First-principles data

substitutional rhodium on an molybdenum site in a-MoN, averaged over the different sites | r2SCAN (remark: not checked against measurements; a learned potential made the glass) | substitutional energy with respect to bulk rhodium and bulk molybdenum: 1.48 eV
W in place of one Al atom 5.4 Å below the Al-terminated Al3Ti(110) surface | RPBE on rescaled rev-vdW-DF2 geometries (remark: the same calculation in rev-vdW-DF2 missed its lab check on pure metals) | energy to replace one aluminum atom with tungsten using the elemental solids as reservoirs: 1.45 eV
W_Nb in NbSi2(10-12) (Si-terminated, site depth 1.2 Å) | r2SCAN+rVV10 on rescaled rev-vdW-DF2 geometries (remark: the same calculation in rev-vdW-DF2 missed its lab check on pure metals) | energy to replace one niobium atom with tungsten using the elemental solids as reservoirs: 0.82 eV | impurity segregation energy, E(this site) − E(same site type 4.1 Å deep): 0.02 eV
Al/Ir-terminated IrAl(110) with one Ir atom 4.4 Å below the surface replaced by Sn | r2SCAN+rVV10 on rescaled rev-vdW-DF2 geometries (remark: the same calculation in rev-vdW-DF2 missed its lab check on pure metals) | E_f(Sn_Ir) with μ_Sn from solid α-Sn and μ_Ir from solid Ir: 4.32 eV
Zn in place of one Si atom 2.7 Å below the Si-terminated hexagonal MoSi2(10-11) surface | rev-vdW-DF2 (remark: this method missed its lab check on pure metals) | energy to replace one silicon atom with zinc using the elemental solids as reservoirs: 0.85 eV | impurity segregation energy, E(this site) − E(same site type 4.5 Å deep): -0.03 eV
substitutional Ag at a top-layer Al site of the Al/Sc-terminated Al3Sc(111) surface | BEEF-vdW on rescaled rev-vdW-DF2 geometries (remark: the same calculation in rev-vdW-DF2 missed its lab check on pure metals) | energy to replace one aluminum atom with silver using the elemental solids as reservoirs: 0.45 eV | impurity segregation energy, E(this site) − E(same site type 4.9 Å deep): 0.00 eV
O_Al in RhAl(110) (Al/Rh-terminated, site depth 2.2 Å), O moves off-site on relaxation | BEEF-vdW on rescaled rev-vdW-DF2 geometries (remark: the same calculation in rev-vdW-DF2 missed its lab check on pure metals; metastable, as the impurity lies over 1 eV lower away from the site) | ΔE for host + H2O(g) → host with O replacing one Al + H2(g) + Al(s): 5.53 eV | impurity segregation energy, E(this site) − E(same site type 4.3 Å deep): 0.31 eV
In_Ru defect 4.2 Å beneath the CsCl-type RuSi(110) surface with mixed Ru/Si termination | BEEF-vdW on rescaled rev-vdW-DF2 geometries (remark: the same calculation in rev-vdW-DF2 missed its lab check on pure metals) | In-on-Ru defect formation energy E_f (chemical potentials: gas-phase InH3 − 3/2 H2 for In, elemental solid for Ru): 2.50 eV